{"formula": "TiTaRu2", "sg": "P4/mmm", "xc": "MACE-MPA-0 (machine-learned potential)", "volume [Å³ per atom]": 15.2}